Calculated properties

Compound & Space group & Case & Functional & Remark & Result \\
\hline
the aqueous cleavage of the Si-O bond of Si(OSiH3)(OH)2-OSiH3 (a cluster model of SiO2) by H3PO4 & - & 4 further explicit waters, etchant at 1 mol/L, associative path & ωB97M-V/SMD//B3LYP-D4 & this method missed its lab check; in ωB97M-V/SMD it lies below a neighboring minimum, so is no barrier from that side & Gibbs energy ΔG of transition state 2 (transfer of hydrogen) relative to the infinitely separated reactants at 25 °C 67.7 kJ mol⁻¹; G$_{rel}$ of the 3rd TS (Si-O bond-breaking step, T = 25 °C, zero at isolated reactants) 66.9 kJ mol⁻¹ \\
extra nickel atom in amorphous hydrogenated silicon carbide (a-SiC:H) with H content of 42% & - & total charge +2, E$_F$ halfway between the band edges, sample mean over cells with the metal at each cell's lowest-energy site & DD-PBE0 on r²SCAN geometries & not checked against measurements; the glass is a bond-switching model & incorporation energy relative to an isolated Ni atom 0.27 eV \\
α-Al2O3 & R-3c & Ge on Al's site next to Zn on Al's site, charge 0, atom: Zn with 6 O at 1.91 to 2.26 Å, part of the defect & HSE06 ΔSCF on r²SCAN geometries & such values missed their lab check, which had only other elements & Zn 2p core-level binding energy shift relative to substitutional Zn on the Al site in charge state -1 0.63 eV \\
fluorinated m-HfO$_2$(-111) with 18.3 F/nm² & - & ligand transfer F* + Zn(CH3)2 → CH3* + ZnF(CH3), which hands CH3 to a top Hf atom (originally bonded to 5 F and 3 O), 1.31 nm² supercell & r²SCAN+rVV10 & not checked against measurements; the starting site has a lower form; the surface is metastable, as it has a lower form & E(most strongly bound state found) − E(separated reactants) -0.80 eV; ΔE$_{reaction}$, most strongly bound state found to noninteracting products 2.03 eV \\
titanium trialuminide & I4/mmm, #139 & D0₂₂, shear (010)/[100], all other stress components relaxed & GGA-PBEsol & - & τ$_{true}$(γ = 1.4%) 1.88 GPa; τ$_{true}$(γ = 3.5%) 4.68 GPa; τ$_{true}$(γ = 7%) 9.12 GPa; τ$_{true}$(γ = 10.5%) 13.1 GPa; τ$_{true}$(γ = 14%) 16.4 GPa; τ$_{true}$(γ = 17.5%) 18.8 GPa \\
4H-SiC & P63mc & vanadium (V, which isn't a vacancy) on Si's site next to interstitial F, in its lowest form at each charge & HSE & not checked against measurements & ε(0/-1) − E$_{VBM}$ at ΔV/V = -1.5% (hydrostatic) 1.403 eV; ε(0/-1) − E$_{VBM}$ at ΔV/V = +1.5% (hydrostatic) 1.316 eV; thermodynamic transition level ε(0/-1) relative to the valence band maximum under -2% biaxial strain in the (001) plane 1.373 eV; thermodynamic transition level ε(0/-1) relative to the valence band maximum under +2% biaxial strain in the (001) plane 1.178 eV; Fermi level above E$_V$ at which the stable charge state changes between 0 and -1, for the lowest-energy defect orientation at -1% strain under uniaxial stress along [100] 1.300 eV; Fermi level above E$_V$ at which the stable charge state changes between 0 and -1, for the lowest-energy defect orientation at +1% strain under uniaxial stress along [100] 1.300 eV \\
a-In-Zn-O (cation ratio In:Zn = 2:1) & - & Zn atom (neighbours O at 1.96, 2.00 and 2.03 Å; H at 1.64 Å; nearest metal Zn at 2.92 Å; 1.64 Å from the defect) at two interstitial H from a split H2 (charge 0; as one H on metal and a hydroxyl; the metals nearest to either H are Zn at 1.6 Å, Zn at 1.7 Å, In at 2.6 Å, Zn at 2.6 Å and In at 2.6 Å) & LAK on r²SCAN geometries & such values missed their lab check; a learned potential made the glass & nuclear quadrupole coupling constant C_Q of ⁶⁷Zn -15.8 MHz; electric-field-gradient (EFG) asymmetry η 0.43 \\
reaction Co(EtCp)2* → Co(cyclo[C(CHCH3)CHCHCHCH])(EtCp)* + H* on Si-terminated CoSi2(111) precovered with 5.4 Cl per nm² & - & supercell area of 1.49 nm² & rev-vdW-DF2 & - & d(C–H) at the transition state for the bond being cleaved 1.92 Å; absolute value of the transition-state imaginary frequency, frozen slab 160 cm^-1; net QTAIM charge on the adsorbate in the transition state 0.30 e; E$_{ZPE}$(TS) − E$_{ZPE}$(IS) -0.23 eV \\
dangling-bond center on nitrogen bonded to two silicon atoms in the interfacial region of SiO$_2$ on Si$_3$N$_4$ & - & 2.8 Å into the amorphous Si3N4 from interface 2, total charge 0, reaction: N-H → bare N + H on a nearby anion & r²SCAN & one path at one site in one model; not checked against measurements & forward energy barrier 1.51 eV; reverse barrier 0.06 eV; total-energy change from initial to final state 1.45 eV \\
quartz (silica) & P3$_2$21, #154 & Na–Ge complex ($\mathrm{Na_{i}}$–$\mathrm{Ge_{Si}}$), net magnetization 1 μB (q = 0), 0 μB (q = -1), metastable geometry for q = -1 & DD-r²SCAN & one charge is never the lowest (negative U); such values missed their lab check & FWHM at 0 K of the luminescence from electron capture by a centre of charge 0 0.73 eV; emission linewidth at 0 K for hole capture by the -1 charge state 0.71 eV \\
indium gallium zinc oxide & R3m, #160 & La substitutional on Zn ($\mathrm{La_{Zn}}$), ordered cell, q = +1, no phonon-electron scattering, isotropic average & PBEsol (partly with r²SCAN force constants) + T-matrix and Boltzmann transport & the same calculation in r2SCAN missed its lab check on dopants that give free carriers; the defect's scattering is probably a little low; the real, disordered material conducts heat much less well & n$_{defect}$ for a 50% reduction in κ$_L$ at 300 K 1.8e+20 cm⁻³ \\
m-zirconia & - & Y–Ta complex ($\mathrm{Y_{Zr}}$–$\mathrm{Ta_{Zr}}$), charge +1, spin 1/2, about C1 symmetry, nucleus: Y with 7 O at 2.18 to 2.36 Å, part of the defect, 2.36 Å from the atom with the most spin & PBEsol on HSE06 geometries & the isotropic part lacks core polarization & isotropic part of the ⁸⁹Y hyperfine tensor 2.57 MHz; ⁸⁹Y dipolar hyperfine coupling constant T (A∥ = A$_{iso}$ + 2T) 0.05 MHz \\
oxidative addition Ir(CH$_2$CHCH$_2$)(CO)$_3$(g) + HI(g) → IrH(CH$_2$CHCH$_2$)I(CO)$_3$(g) & - & - & ωB97M-V//ωB97X-D3(BJ) & - & Eckart tunneling coefficient of the highest-lying transition state at 100 °C 1; Eckart tunneling coefficient of the highest-lying transition state at 200 °C 1; Eckart tunneling coefficient of the highest-lying transition state at 300 °C 1; Eckart tunneling coefficient of the highest-lying transition state at 400 °C 1 \\
amorphous In-Zn oxide (In:Zn = 1:5) & - & O atom (bonded to 1 In and 3 Zn; 2.91 Å from the defect) at interstitial H (charge +1; as a hydroxyl; nearest metals Zn at 2.4 Å, Zn at 2.5 Å, Zn at 2.5 Å, Zn at 2.6 Å and In at 2.7 Å) & r²SCAN & such values missed their lab check; a learned potential made the glass & nuclear quadrupole coupling constant C_Q of ¹⁷O -1.84 MHz; electric-field-gradient (EFG) asymmetry η 0.80 \\
oxidation of the Si-Si linkage in Si(SiH$_3$)(OH)$_2$-SiH$_3$ (a molecular model of silicon) in aqueous media with Cl$_2$ as the oxidant & - & microsolvated by 3 additional waters, 1 mol/L etchant, concerted oxidation & ωB97M-V/SMD//B3LYP-D4 & this method missed its lab check & ΔE$_{elec}$ of the reactant complex vs. separated reactants -45.5 kJ mol⁻¹; electronic energy of the transition state relative to the separated reactants (2 Si-Cl bonds form, Si-Si breaks and Cl-Cl breaks) 7.2 kJ/mol; ΔE$_{elec}$ of the product complex vs. separated reactants -480.2 kJ mol⁻¹ \\
copper dialuminide & I4/mcm, #140 & randomly placed Ag atoms on Al sites, Al-site fraction 9%, overall site fraction 6.2/100 & r²SCAN on PBEsol geometries & - & approximate relative contribution of copper to the PDOS at E$_F$ 51 %; approximate relative contribution of aluminum to the PDOS at E$_F$ 39 %; approximate relative contribution of silver to the PDOS at E$_F$ 9 % \\
a-Ga-Zn-O (cation ratio Ga:Zn = 1:5) & - & Zn atom (bonded to 4 O; 3.12 Å from the defect) at an O vacancy (charge 0; the missing O was bonded to 2 Ga and 1 Zn; nearest metals Ga at 1.3 Å, Ga at 1.5 Å, Zn at 2.6 Å, Zn at 3.1 Å and Zn at 3.1 Å) & r²SCAN & not checked against measurements; a learned potential made the glass; with the core hole its sign may differ & initial-state Zn 1s core-level binding energy shift relative to the Zn average in the defect-free film -0.12 eV; initial-state contribution to the Zn 1s binding energy shift, referenced to the same atom with no defect present -0.13 eV \\
amorphous GeSe2 & - & reaction Ge-Se + H2 → Ge-H + H-Se of one molecule with one Ge-Se bond, at one 2.56 Å bond picked for a low transition state, with the attacked Ge bonded to 2 Se, and the leaving Se to 2 Ge at an angle of 111° to the bond & PBE0-D3(BJ) on r²SCAN+rVV10 geometries & a learned potential made the glass; the highest of 2 saddles; a higher saddle may lie on the way & calculated HOMO–LUMO gap of the transition-state cell at Γ 2.28 eV \\
O vacancy with one H inside, in amorphous InHfO (cation ratio In:Hf = 5:1) & - & - & r²SCAN & a learned potential made the glass; not checked against measurements; in r2SCAN it would probably ionise first at some sites & standard deviation across sites of the minimum activation energy for a single hop of H from a metal to a hydroxyl, in the +1 charge state 0.33 eV; standard deviation of the minimum single-jump activation energy across sites (H hopping among metals, charge +1) 0.44 eV \\
polar orthorhombic (Pca21) ZrO2 with Ca on 6.25% of the cation sites and Nb on 12.5% of the cation sites & - & stress-free, one quasi-random Zr26Nb4Ca2O64 cell, uniform polarization reversal with oxygen crossing the cation planes, through Pbcm & HSE06 on r²SCAN+rVV10 geometries & - & calculated bandgap energy (at the transition state) 4.30 eV \\
ligand-exchange intermediate for Ir(CH$_3$)$_3$F$_3$(g) + Al(CH$_3$)$_3$(g) → Ir(CH$_3$)$_4$F$_2$(g) + Al(CH$_3$)$_2$F(g) & - & doublet, whose only reacting bonds are the old Al-C and the new Al-F, off the path & PW6B95-D3(BJ)//ωB97X-D3(BJ) & not checked against measurements; strong spin-orbit coupling is left out & enthalpy relative to the separated reactants at 298 K -196.0 kJ mol⁻¹ \\
TiAl & P4/mmm & free-standing 1.83 nm thick (110) film, indices of the four-atom cell, 13 atomic layers, both faces Al-terminated, 300 K, current along [1-10], by projection on atomic spheres & r²SCAN & magnetic here, unlike the bulk, perhaps spuriously; functionals differ widely on its moments & G$_{layer}$/G$_{total}$ (ballistic, layer 1 from the top, Al) 1.6 %; G$_{layer}$/G$_{total}$ (ballistic, layer 2 from the top, Ti) 16.7 %; G$_{layer}$/G$_{total}$ (ballistic, layer 3 from the top, Al) 0.9 %; G$_{layer}$/G$_{total}$ (ballistic, layer 4 from the top, Ti) 12.9 %; G$_{layer}$/G$_{total}$ (ballistic, layer 5 from the top, Al) 0.9 %; G$_{layer}$/G$_{total}$ (ballistic, layer 6 from the top, Ti) 16.6 % \\
hydrogen interstitial near the interface between orthorhombic HfO$_2$(100) and amorphous SiO$_2$ & - & 1.5 Å inside a-SiO$_2$ from interface 2, coordinated by 1 O (q = +1) or by 1 Hf and 1 Si (q = -1) & r²SCAN & one site in one model; a metastable level in HSE06; the H stays a proton, with its electrons on the stack's own atoms; its depth differs with its charge; the same calculation in HSE06 missed its lab check & (0/-1) charge transition level above the VBM of orthorhombic HfO$_2$ 1.91 eV \\
C-type yttrium oxide & - & N–Hf complex ($\mathrm{N_{O}}$–$\mathrm{Hf_{Y}}$), charge +1, spin 1/2, on the Y site with 6 O at a mean 2.28 Å, about C1 symmetry, nucleus: O with 4 Y at 2.24 to 2.32 Å, 3.04 Å from the atom with the most spin & r²SCAN on HSE06 geometries & in a test radical the isotropic part was over 25% off the all-electron value & ¹⁷O Fermi contact term -2.90 MHz; anisotropic ¹⁷O hyperfine coupling constant b (A∥ = a + 2b) -2.55 MHz \\